Computed values

TaNi5 (P-62m) / EAM (force field) / K0 189 GPa
Cd3Hg2STe4 (R3m) / PET-OMat-S (machine-learned potential) / K0 36 GPa
FeCu2Ga3 (P4/mmm) / HSE06 / K0 133 GPa
Ba2CuO2ClBr (I4mm) / MACE-MPA-0 (machine-learned potential) / K0 43 GPa
Mn3Si (Pm-3m) / PBEsol / K0 235 GPa
KRbLa2O4 (P-6m2) / MACE-MPA-0 (machine-learned potential) / K0 63 GPa
KRuO3 (P21/m) / SevenNet-0 (machine-learned potential) / K0 50 GPa
SrZnGe2O6 (R-3) / MACE-MPA-0 (machine-learned potential) / K0 106 GPa
zinc-blende mercuric selenide (F-43m) / Stillinger-Weber (force field) / K0 52 GPa; vs measured: bulk modulus = 48.3 GPa
Ti2Rh4Ni2B (I4/mmm) / r²SCAN / K0 237 GPa
CdBi2S4 (R-3m) / LDA / K0 63 GPa
TaNbPd3 (P4mm) / PET-OMat-S (machine-learned potential) / K0 188 GPa
CrPt2Cd (P4/mmm), cell parameters taken from CrPt2Ag / r²SCAN / K0 199 GPa
BaAgAl2 (R-3m) / PET-OMat-S (machine-learned potential) / K0 40 GPa
WTa5Ag2 (P-4m2) / EAM (force field) / K0 196 GPa
Cs2RbAsF6 (Fm-3m) / PET-MAD-S 1.6 (machine-learned potential) / K0 34 GPa
cesium tetrachloromanganate(II) (I4/mmm) / HISS (remark: not the ground state) / K0 20 GPa
RhAg7 (Fm-3m) / MACE-MPA-0 (machine-learned potential) / K0 98 GPa
Mn2Ga2AlIn (Cm) / PET-OMat-S (machine-learned potential) / K0 92 GPa
Hf2NiSi3 (Fmmm) / MACE-MPA-0 (machine-learned potential) / K0 147 GPa
Zr3NbIn2C2 (P3m1) / MACE-MPA-0 (machine-learned potential) / K0 137 GPa
TaRuNi4 (F-43m) / SevenNet-0 (machine-learned potential) / K0 227 GPa
Ir2HgGa (Fm-3m) / LDA / K0 239 GPa
TaHf2Cr4Mo (Pmmm) / PBEsol / K0 194 GPa
Y2AuPd3 (P4mm) / SevenNet-0 (machine-learned potential) / K0 100 GPa
vacancy-ordered double perovskite Cs2SnCl6 (Fm-3m) / PET-OMat-S (machine-learned potential) / K0 8 GPa
Ti4NiAg (P4/mmm) / EAM (force field) / K0 105 GPa
Cu6SbSn (P-6m2) / r²SCAN / K0 115 GPa
Al6N3PAs2 (P3m1) / PET-OMAD-S (machine-learned potential) / K0 104 GPa
Sc5RhAu4 (P4/mmm) / PET-OMat-S (machine-learned potential) / K0 109 GPa
MnGe2O5 (P-1) / MACE-MPA-0 (machine-learned potential) (remark: not the ground state) / K0 122 GPa
WNi2Ga (P4/mmm) / r²SCAN / K0 223 GPa